{"compound": "CaZnGe", "space_group": "P4/nmm", "method": "r2SCAN", "shortest Zn–Ge distance [Å]": 2.64, "shortest Ca–Ge distance [Å]": 3.08}